Ca2ZrMoO6 (P-1) by hybrid DFT (HSE06) => computed direct band gap 1.37 eV
Cs4PdAs2S8 (P-1) by hybrid DFT (HSE06) => computed direct band gap 3.03 eV, computed band gap with SOC 2.96 eV